First-principles data

Task: estimate the r2SCAN result for LuBeScHfO6 in P21.
Answer: G 68 GPa and Young's modulus E 170 GPa

Task: estimate the Eliashberg theory (on r2SCAN's linear response, with PBEsol's spin-orbit correction) result for V11ReSi4 in I-42m (spin-orbit: if heavy).
Answer: ξ_0 (clean limit, r2SCAN + any SOC correction) 5 nm, superconducting gap variation across the Fermi surface (r2SCAN, SOC-corrected where applicable) 28 % and λ × mean-squared phonon energy from r2SCAN (SOC correction included, if any) 858 meV²

Task: estimate the strained cells' stresses (r2SCAN+rVV10) result for Au6Sn7Si3P12 in R3 (temperature: 600, bands: hse06, carriers: holes, doping: 19).
Answer: longitudinal elastic constant c_l (input to AMSET) 122 GPa

Q: What does r2SCAN give for SnGeSeS in Pmn21?
A: The r²SCAN mean in-plane hole mass is 0.38 m0.

Task: estimate the HSEsol result for cubic Ba₂AgBi in Fm3̄m.
Answer: calculated minimum direct energy gap 0.73 eV, density ρ 6.83 g/cm3 and ΔE vs. competing phases 41 meV per atom

Q: What does linear response in r2SCAN give for cubic NbO in Pm3̄m?
A: The EPC constant λ is 0.52.

Q: What does r2SCAN, with independent particles give for Hf2Ni4Cu in C2/m?
A: The film extinction coefficient at 365 nm is 2.82 and the film refractive index at 365 nm is 3.01.

Q: What does r2SCAN give for MgIn in P4/mmm?
A: The G is 20 GPa and the Young's modulus E is 52 GPa.